Task: estimate the PBEsol result for lateral Bi diffusion within the coincidence-lattice interface of Cu(111) on Ti-terminated TiN(111) (matched at 4:3 surface cells, rotated by 30°, TiN strained by -2.4% and -2.4%) (remark: the same calculation in r2SCAN missed its lab check; an idealized interface).
Answer: migration barrier of the Bi_Cu–V_Cu complex in the [-101] direction 0.81 eV and migration barrier of the Bi_Cu–V_Cu complex in the [1-21] direction 0.81 eV